Na5PS4F2 [Amm2, No. 38] | DFT (r2SCAN) | m_e*: 1.10 m0
Na2Ag2NiCl6 [C2/m, No. 12] | r²SCAN+U+rVV10 | electric field gradient V_zz at Na: 0.41 ×10²¹ V/m² | EFG asymmetry parameter η at the Na site: 0.35 | abs(C_Q) for Na: 1.03 MHz | highest pure quadrupole resonance frequency of sodium: 0.526 MHz | electric field gradient V_zz at Ag: -3.68 ×10²¹ V/m² | EFG asymmetry parameter η at the Ag site: 0.33
BaLa2Ga6 [P6/mmm, No. 191] | DFT (r2SCAN) | formation enthalpy: -0.70 eV atom⁻¹
Sr4Mg3Pd2 [C2/m, No. 12] | DFT (r2SCAN) | formation enthalpy: -0.34 eV atom⁻¹
CsLaTiS4 [P212121] | r²SCAN+rVV10 | average Bader volume of Cs: 39.1 Å³ | average Bader volume of La: 21.3 Å³ | average Bader volume of Ti: 9.9 Å³ | average Bader volume of S: 33.8 Å³
HfRhPtIn [F-43m, No. 216] | DFT (r2SCAN) | formation enthalpy: -0.85 eV atom⁻¹
MnFe2NiN [P4/mmm, No. 123] | DFT (r2SCAN) | ε_2 at 0.5 eV excluding the intraband (Drude) term: 39 | ε_2 at 0.75 eV excluding the intraband (Drude) term: 30 | ε_2 at 1 eV excluding the intraband (Drude) term: 27 | ε_2 at 1.25 eV excluding the intraband (Drude) term: 23 | ε_2 at 1.5 eV excluding the intraband (Drude) term: 18 | ε_2 at 2 eV excluding the intraband (Drude) term: 14
Zn2TaMoO6 [P2_1/m, No. 11] | r²SCAN+U | abs(C_Q) for Mo: 2.41 MHz | highest pure quadrupole resonance frequency of molybdenum: 0.657 MHz
CuInHfSeS2 [Cmcm] | DFT (r2SCAN) | m_e*: 0.56 m0
LaNi2Bi2 [P4/nmm, No. 129] | DFT (r2SCAN) | bare conduction-electron plasma energy E_p: 3.64 eV | smallest eigenvalue of the unscreened plasma frequency tensor: 3.02 eV | energy of the lowest plasmon mode: 13.70 eV | opaque-surface solar absorptance α_sol: 46 % | visible light transmittance of a 10 nm film: 30 % | width of the hyperbolic region: 0.00 eV
Na3Bi2SbS6 [C2/m, No. 12] | DFT (r2SCAN) | electron effective mass along [010]: 0.20 m0 | electron mass 23° off the [101] direction: 0.21 m0 | electron mass 19° off the [10−1] direction: 3.2 m0
iron(II) tungstate [Cmmm, No. 65] | r²SCAN+U | m_h* (∥ c): 0.64 m0 | m_h* (∥ b): 0.69 m0
KWF6 [Immm] | r²SCAN+U | W-projected spin moment magnitude from a calculation with spin-orbit coupling: 0.43 μ_B | total spin mag. moment incl. SO coupling: 0.96 μB per formula unit
La6Ge2Te3S [C2/m] | r²SCAN+rVV10 | CIELAB lightness L*: 61 | color coordinate a*: -1 | CIE 1976 b* coordinate: -2 | C* value in CIELAB color space: 2
PdPtB [Pmn2_1, No. 31] | DFT (r2SCAN) | V/N: 12.9 Å^3/atom
Ba2AmSnO6 [Fm-3m, No. 225] | DFT (r2SCAN) | effective density of states for holes at T = 300 K: 6.2e+19 cm^-3 | splitting between the top valence band and the next same-spin band: 0.36 eV | ΔE to VB top of opposite spin: 1.41 eV